Simulation summary

According to TASK, LaY2Cd in P4/mmm (on the lattice of LaY2In) has a N(E) within ~0.2 eV of EF of 1.037 states/eV per atom and a mean carrier speed at the Fermi energy of 3.282 10⁵ m/s. At the r2SCAN+SOC level, MgAg2Al2 in C2/m, #12 shows a V/N of 17.4 Å³ per atom.